First-principles data

Crystal, Space group, Theory, Result
Hf2ZrInB, P4/mmm, r2SCAN meta-GGA, worst-axis resistivity scaling figure of merit ρ0 × λ 17.5 ×10⁻¹⁶ Ω m²
Ta5Nb5Rh2, C2/m, r2SCAN meta-GGA, worst-axis resistivity scaling figure of merit ρ0 × λ 16.7 ×10⁻¹⁶ Ω m²
Cu2Ga2Al, Pmmn, r2SCAN meta-GGA, worst-axis resistivity scaling figure of merit ρ0 × λ 18.0 ×10⁻¹⁶ Ω m²
HfTe2, R-3m, r2SCAN+rVV10, worst-axis resistivity scaling figure of merit ρ0 × λ 386 ×10⁻¹⁶ Ω m²
Ti6PtAs2, P-62m, r2SCAN meta-GGA, worst-axis resistivity scaling figure of merit ρ0 × λ 32.4 ×10⁻¹⁶ Ω m²
Hf2AsSe2, R-3m, r2SCAN+rVV10, worst-axis resistivity scaling figure of merit ρ0 × λ 215 ×10⁻¹⁶ Ω m²
La4Ni2Ru, I-42d, r2SCAN meta-GGA, worst-axis resistivity scaling figure of merit ρ0 × λ 90.6 ×10⁻¹⁶ Ω m²
La3Pd2Pt2Ge4, Immm, r2SCAN meta-GGA, worst-axis resistivity scaling figure of merit ρ0 × λ 28.0 ×10⁻¹⁶ Ω m²
Nb3V4W2, P-3m1, r2SCAN meta-GGA, worst-axis resistivity scaling figure of merit ρ0 × λ 9.51 ×10⁻¹⁶ Ω m²
Ta2CN, P4/mmm, r2SCAN meta-GGA, worst-axis resistivity scaling figure of merit ρ0 × λ 5.73 ×10⁻¹⁶ Ω m²
Sr2MgCu4Zn3, P-4m2, r2SCAN meta-GGA, worst-axis resistivity scaling figure of merit ρ0 × λ 16.6 ×10⁻¹⁶ Ω m²
BaCa2Al9, R-3m, r2SCAN meta-GGA, worst-axis resistivity scaling figure of merit ρ0 × λ 18.7 ×10⁻¹⁶ Ω m²
YGaBr, P-3m1, r2SCAN+rVV10, worst-axis resistivity scaling figure of merit ρ0 × λ 314 ×10⁻¹⁶ Ω m²
Hf2CuZn, Amm2, r2SCAN meta-GGA, worst-axis resistivity scaling figure of merit ρ0 × λ 21.6 ×10⁻¹⁶ Ω m²
CeCo2Si2, I4/mmm, r2SCAN meta-GGA, worst-axis resistivity scaling figure of merit ρ0 × λ 15.1 ×10⁻¹⁶ Ω m²; current spin polarization 76 %
Ca5Pt2Sb, I4/mcm, r2SCAN meta-GGA, worst-axis resistivity scaling figure of merit ρ0 × λ 47.0 ×10⁻¹⁶ Ω m²
Ni2Cu3Al, Cmmm, r2SCAN meta-GGA, worst-axis resistivity scaling figure of merit ρ0 × λ 15.2 ×10⁻¹⁶ Ω m²
Zr3AuP, Cmcm, r2SCAN meta-GGA, worst-axis resistivity scaling figure of merit ρ0 × λ 25.5 ×10⁻¹⁶ Ω m²
Ti5TaC4, C2/m, r2SCAN meta-GGA, worst-axis resistivity scaling figure of merit ρ0 × λ 42.3 ×10⁻¹⁶ Ω m²
Cr5Co6Ru, Cmmm, r2SCAN meta-GGA, worst-axis resistivity scaling figure of merit ρ0 × λ 13.1 ×10⁻¹⁶ Ω m²; current spin polarization 59 %
Eu3Au2, R-3, r2SCAN meta-GGA, worst-axis resistivity scaling figure of merit ρ0 × λ 40.6 ×10⁻¹⁶ Ω m²; current spin polarization -23 %
WPd2Cu, P4/mmm, r2SCAN meta-GGA, worst-axis resistivity scaling figure of merit ρ0 × λ 11.1 ×10⁻¹⁶ Ω m²
CaLaAl2Si2, P-3m1, r2SCAN meta-GGA, worst-axis resistivity scaling figure of merit ρ0 × λ 28.6 ×10⁻¹⁶ Ω m²
ScRh3As2, C2/m, r2SCAN meta-GGA, worst-axis resistivity scaling figure of merit ρ0 × λ 137 ×10⁻¹⁶ Ω m²